Computed values

ZrTa₃Al₂C₂ (space group P3m1), neutral point defect Va_Zr, pure-element reservoirs, 32-atom supercell by mBEEF (remark: doubtful: it includes the strain energy of another functional's geometry) -> defect formation enthalpy ΔHf 4.30 eV
NiS2 (space group P21/c), sheet, 1 layer by r2SCAN+rVV10 -> EA 4.36 eV
HfTa₂Cr₈Al (space group P3m1), neutral point defect Va_Cr (site 1 of 4), supercell of 36 atoms by r2SCAN -> density of states N(E) averaged over approximately EF ± 0.4 eV 0.784 states/eV per atom
GeSi₃C (space group R3m), point defect Ga_Si (site 3 of 6), 1 of 18 replaced by LDA (remark: doubtful: it includes the strain energy of another functional's geometry) -> substitutional energy 0.65 eV
PtPd₅Cu₆ (space group Cmmm) by PBEsol -> ΔEf -0.11 eV per atom
V₅B₂C (space group I4/mcm) by rMS-RPBEl -> density of states N(E) averaged over approximately EF ± 0.4 eV 0.464 states/eV per atom
Pt₃Ni₂Al (space group Cmmm) by EAM (force field) -> B0 202 GPa
ordered In₀.₅Al₀.₅Se(010) slab (space group P-1), 10.1 Å thick film by PBEsol -> EA 3.99 eV
InBP₂(11-20) slab (space group P3m1), 7.2 Å thick film by r2SCAN+SOC (remark: doubtful: it includes the strain energy of another functional's geometry) -> surface energy -0.01 J/m^2
SrLa₅Au₆ (space group C2/m), point defect Ga_Au (next to 6 Au, 6 La and 2 Sr), 1 of 18 replaced by PBEsol -> density of states N(E) averaged over approximately EF ± 0.4 eV 0.810 states/eV per atom
HfWCr₄ (space group F-43m), neutral point defect Va_W, pure-element reservoirs, 24-atom supercell by MACE-MPA-0 (machine-learned potential) -> defect formation enthalpy ΔHf 3.40 eV
Cd2ZnSeTe2 (space group Cm) by HSE03 -> computed band gap 1.37 eV
MnTa₂S₄Se₂ (space group P3m1), substitutional vanadium impurity at the Ta site (site 1 of 2), 1 of 8 replaced by r2SCAN (remark: not the ground state) -> largest single-site spin moment (m_max) 3.360 Bohr magnetons
CaNi₄B (space group P6/mmm), point defect Ga_B, 1 of 6 replaced by PBEsol -> substitutional energy 1.27 eV
Sr₃AuSn₃ (space group P-1), neutral point defect Heᵢ, pure-element reservoirs, 28-atom supercell by PBEsol -> defect formation enthalpy ΔHf 0.62 eV
V₃Te (space group Pm-3n) by PET-OMat-S (machine-learned potential) -> longitudinal sound speed in the polycrystalline material 5.804 km s⁻¹, transverse sound velocity vt of the polycrystalline aggregate 3.248 km s⁻¹, θD^el 438.6 K
ordered RbCl₀.₈I₀.₂(100) slab (space group C2/m), 13.7 Å thick film by HSE12 -> valence band maximum below the vacuum level 5.25 eV
Ti4Co2Al5 (space group P2/m) by r2SCAN -> ΔEf -0.41 eV per atom
Ga₃Al₃P₄As₂ (space group P-4m2), point defect Hg_Ga (next to 4 As), 1 of 12 replaced by HSE06 -> computed largest spacing between adjacent energy levels near the Fermi level 1.190 eV, computed HOMO-LUMO energy gap ΔEHL 0.000 eV, largest single-site spin moment (m_max) 0.116 Bohr magnetons
Co4ZnGa3 (space group R-3m), (11-20) surface, 6.0 Å film by HISS (remark: doubtful: the cells may be in different spin or electronic states, so their differences needn't come from the stated change) -> vacuum work function 4.36 eV
Ba3Pd2Ga2 (space group Immm), (100) surface, 8.7 Å film by HSE12 -> computed band gap 0.00 eV
magnesium orthosilicate (Mg₂SiO₄) (space group P-3m1), point defect Ga_Si, 1 of 6 replaced by WC -> net spin magnetisation per cell 0.997 Bohr magnetons, largest single-site spin moment (m_max) 0.179 Bohr magnetons
WCoGe2Si2 (space group P4/mmm), neutral W-on-Ge antisite, 24-atom cell, from the pure elements by r2SCAN+SOC (remark: doubtful: it includes the strain energy of another functional's geometry) -> defect formation enthalpy ΔHf 1.18 eV
Y₅PtS₄(100) slab (space group I4/mmm), 7.8 Å thick film by HSE06 -> vacuum work function 2.97 eV